DFT results

gas-phase dissociation Cu(acac)(SMe2) → Cu(SMe2) + acac, acac: acetylacetonato by PBE0-D3(BJ)//ωB97X-D3(BJ) (remark: not checked against measurements) → bond dissociation energy at 0 K 4.06 eV